Calculated properties

With GGA-PBE, we obtain for Y3ScGaInN6 [Cm] (remark: doubtful: it includes the strain energy of another functional's geometry) a mixing energy relative to Y3Sc2InN6 and Y3Ga2InN6 in the Cm structure of -3.264 meV/atom.

With r²SCAN, we obtain for the (100) surface of CoNiGeSi [P21] (9.0 Å film) a density of electronic states g(E) within roughly 0.2 eV on either side of the Fermi level of 0.595 states/eV per atom.

Calculations on the (010) Ir3Pt surface [Pmmn] (7.7 Å film) with PET-OMAD-S (machine-learned potential) yield a specific surface energy of 2.8 J/m^2.

With PET-OMat-S+D3(BJ) (machine-learned potential), we obtain for a neutral hydrogen interstitial defect in Ga2TeSe [P-6m2] (32-atom cell, from the pure elements) an E_form of 1.1 eV.

With GGA-PBEsol, we obtain for the (11-20) Al2AsSb surface [P3m1] (10.4 Å film) a specific surface energy of 0.6 J/m^2.

Calculations on the (010) CoFe surface [Cmmm] (10.0 Å film) with GGA-PBEsol yield a density of electronic states g(E) within roughly 0.2 eV on either side of the Fermi level of 0.947 states/eV per atom, a spin polarisation of the electronic states near the Fermi level of -64.32 % and a largest on-site spin moment of 2.768 μ_B.

With LDA, we obtain for a (10-10)-cut slab of CdTe (about 12 Å thick, with Se for the outermost Te) an E_vac − E_CBM of 4.7 eV.

Calculations on In5GaTe3Se3 [Cm] with vdW-DF-C09 yield a mh* (harmonic average over directions) of 0.117 m0.

Calculations on the (001) Sc2GaN3 surface [I4/mmm] (19.7 Å film) with BLYP yield an E_vac − E_CBM of 2.9 eV.

Calculations on the (100) beta-tin-type InSb surface (11.6 Å film) with PW91 yield a specific surface energy of 0.3 J/m^2.

Experimentally, SrTiO3 (Pm-3m) has a bulk modulus of 174.1 GPa (adiabatic). With GGA-PBE, we obtain for tetragonal SrTiO3 a B0 of 168 GPa.

With GGA-PBEsol, we obtain for the (110) TaWMo surface [I4mm] (4.5 Å film) a WF of 4.6 eV.

Calculations on the (11-20) CdZnTe2 surface [P3m1] (9.0 Å film) with PET-OMAD-S+D3(BJ) (machine-learned potential) yield a specific surface energy of 0.5 J/m^2.

With LDA, we obtain for a (010)-cut slab of PtNiSi2 (about 11 Å thick (on the ordered crystal's own axes)) a WF of 5.1 eV.

With rSCAN, we obtain for Ge3Si [P63mc] a calculated minimum direct energy gap of 0.571 eV.

Calculations on the (010) surface of BiAuO3 [Ama2] (6.6 Å film) with SevenNet-l3i5 (machine-learned potential) yield a specific surface energy of 0.6 J/m^2.